When an In atom (neighbours O at 2.07, 2.10, 2.10 and 2.44 Å; H at 1.80 Å; nearest metal Ga at 3.05 Å; 1.8 Å from the defect) at interstitial H (charge -1; as H on metal; nearest metals In at 1.8 Å, Ga at 3.0 Å, Ga at 3.0 Å, In at 3.0 Å and Zn at 3.1 Å) in InGaZnO4 in a low-density amorphous state at 4.75 g/cm³ is calculated with r2SCAN meta-GGA (remark: such values missed their lab check, which had only other elements; a learned potential made the glass; usually not the lowest form at this charge), the nuclear quadrupole interaction constant C_Q(¹¹⁵In) is 285 MHz and the asymmetry parameter η of the electric field gradient tensor is 0.36.